WC gives CaMg2P2 [P-3m1] (remark: doubtful: it includes the strain energy of another functional's geometry) an E_form of -1.00 eV per atom.
r2SCAN gives NbRhAg2 [P4/mmm] (remark: doubtful: it includes the strain energy of another functional's geometry) an E_form of 0.20 eV per atom.